| formula | space group | case | theory | perpendicular strain ε_⊥ along the (001) normal [%] |
|---|---|---|---|---|
| BaCaTi₂O₆ (barium calcium titanium oxide) | P4/mmm | biaxial ε_∥ = +3%, (001) plane | DFT-PBEsol | -1.675 |